At the PBEsol ΔSCF on r²SCAN+rVV10 geometries level, an F atom (bonded to B; F-B 1.38 Å; one of 2 alike) of intact adsorbed BF3 on bare GaAs(110) (coverage 0.74 per nm²) (remark: its lab check passed, but had no case like this) shows a F 1s core-level binding energy (CLBE, from the surface's pre-adsorption vacuum level, aligned to one measured peak) of 690.83 eV.
According to r²SCAN ΔSCF on r²SCAN+rVV10 geometries, an F atom (bonded to Mo; one of 2 alike) of intact adsorbed MoF6 on bare MgO(100) (coverage 0.71 per nm²) (remark: its lab check passed, but had no case like this; a bond of the surface opens; less sure, as electrons probably drifted into a level that the hole pulls down) has a F 1s core-level binding energy (CLBE, from the surface's pre-adsorption vacuum level, aligned to one measured peak) of 689.20 eV.
According to r²SCAN ΔSCF on r²SCAN+rVV10 geometries, a surface F atom (bonded to 2 Hf; 0.3 Å below the adsorbate-free surface's top heavy atom; one of 2 alike) beside intact adsorbed AlCl3 on F-terminated m-HfO2(-111) (18.3 F nm⁻²) (coverage = 0.76/nm2) (remark: its lab check passed, but had no case like this; the surface is metastable, as it has a lower form; a bond of the surface opens) has a F 1s core-level binding energy (CLBE, from the surface's pre-adsorption vacuum level, aligned to one measured peak) of 692.33 eV.
At the RPBE ΔSCF on r²SCAN+rVV10 geometries level, an F atom (bonded to S, and to Ru of the surface; one of 2 alike) of intact adsorbed SF4 on Ru(0001) surface with a 1/4 ML p(2×2) oxygen adlayer in hcp hollow sites (coverage = 0.99/nm2) (remark: its lab check passed, but had no case like this; at best metastable, as a reacted form is lower; a bond of the surface opens) shows a F 1s binding energy (referenced to the Fermi level, calibrated to one measured line) of 683.83 eV.
According to PBEsol ΔSCF on r²SCAN+rVV10 geometries, an F atom (bonded to Ta; one of 2 alike) of intact adsorbed TaF5 on bare, unpassivated (0001) surface of the α polymorph of Al2O3 (coverage = 0.73/nm2) (remark: its lab check passed, but had no case like this) has a F 1s core-level binding energy (CLBE, from the surface's pre-adsorption vacuum level, aligned to one measured peak) of 689.88 eV.
At the PBEsol ΔSCF on r²SCAN+rVV10 geometries level, an F atom (bonded to C; one of 6 alike) of intact adsorbed hexafluoroacetylacetone (enol) on Cu(100) (clean surface) (coverage = 0.99/nm2) (remark: its lab check passed, but had no case like this) shows a F 1s binding energy (referenced to the Fermi level, calibrated to one measured line) of 687.17 eV.
At the r²SCAN ΔSCF on r²SCAN+rVV10 geometries level, a surface F atom (bonded to 2 Al; 0.5 Å below the adsorbate-free surface's top heavy atom) beside reacted CF2 (split into C (on Al and N) and 2 × F (on Al)) on F-covered AlN(0001) (3 F per 4 topmost Al) (coverage = 1.00/nm2) (remark: its lab check passed, but had no case like this; the slab has an unscreened polarization field; the slab's own field lowers the top's lines by roughly 0.55 eV against the substrate's; other products may be lower) shows a F 1s core-level binding energy (CLBE, from the surface's pre-adsorption vacuum level, aligned to one measured peak) of 692.21 eV.
At the PBEsol ΔSCF on r²SCAN+rVV10 geometries level, an F atom (bonded to W; one of 5 alike) of intact adsorbed WF6 on p(2×2) asymmetric-dimer reconstruction of clean Ge(100) (coverage = 0.78/nm2) (remark: its lab check passed, but had no case like this; partly dissociated, with a bond stretched by over 18%; less sure, as electrons probably drifted into a level that the hole pulls down) shows a F 1s core-level binding energy (CLBE, from the surface's pre-adsorption vacuum level, aligned to one measured peak) of 689.93 eV.
At the HSE06 ΔSCF on r²SCAN+rVV10 geometries level, an F atom (bonded to Mo, and to In of the surface; one of 2 alike) of intact adsorbed MoF6 on (111)-oriented bixbyite In2O3 with a bare surface (coverage = 0.56/nm2) (remark: its lab check passed, but had no case like this; partly dissociated, with a bond stretched by over 18%; at best metastable, as a reacted form is lower; a bond of the surface opens) shows a F 1s core-level binding energy (CLBE, from the surface's pre-adsorption vacuum level, aligned to one measured peak) of 689.01 eV.
At the PBEsol ΔSCF on r²SCAN+rVV10 geometries level, an F atom (in F5Mo; bonded to Mo, and to 2 La of the surface; F-Mo 2.07 Å, F-surface La 2.70 to 2.71 Å) of reacted MoF6 (split into F5MoO (with O from the slab, on La) and F (on La)) on pristine (0001) facet of hexagonal-phase La2O3 (coverage = 0.83/nm2) (remark: its lab check passed, but had no case like this; other products may be lower; a little less sure, as it converged slowly) shows a F 1s core-level binding energy (CLBE, from the surface's pre-adsorption vacuum level, aligned to one measured peak) of 689.64 eV.
According to HSE06 ΔSCF on r²SCAN+rVV10 geometries, an F atom (bonded to C; one of 6 alike) of intact adsorbed hexafluorobutadiene on clean Si0.5Ge0.5(100)-p(2×2) with buckled dimers (coverage = 0.82/nm2) (remark: its lab check passed, but had no case like this; one random arrangement of the alloy) has a F 1s core-level binding energy (CLBE, from the surface's pre-adsorption vacuum level, aligned to one measured peak) of 691.25 eV.
At the HSE06 ΔSCF on r²SCAN+rVV10 geometries level, an F atom (bonded to Hf; one of 4 alike) of intact adsorbed HfF4 on non-crystalline SiO2 carrying 4.1 fluorine atoms per nm² of surface (coverage = 0.69/nm2) (remark: its lab check passed, but had no case like this; one small patch, and a learned potential made the glass; the surface is metastable, as it has a lower form) shows a F 1s core-level binding energy (CLBE, from the surface's pre-adsorption vacuum level, aligned to one measured peak) of 690.94 eV.
According to PBEsol ΔSCF on r²SCAN+rVV10 geometries, an F atom (bonded to Si of the surface; one of 2 alike) of reacted SF6 (split into F4S (with no bond to the surface) and 2 × F (on Si)) on Si(100)-(2×1):F with F–Si–Si–F dimers (coverage = 0.85/nm2) (remark: its lab check passed, but had no case like this; other products may be lower) has a F 1s core-level binding energy (CLBE, from the surface's pre-adsorption vacuum level, aligned to one measured peak) of 692.08 eV.
At the PBEsol ΔSCF on r²SCAN+rVV10 geometries level, an F atom (in F5W; bonded to W; F-W 1.90 Å) of the adsorbed product of the step WF6 → WF5* + F* on Al(111) (clean surface) (coverage = 0.91/nm2) (remark: its lab check passed, but had no case like this; the product may have lower forms) shows a F 1s binding energy (referenced to the Fermi level, calibrated to one measured line) of 683.34 eV.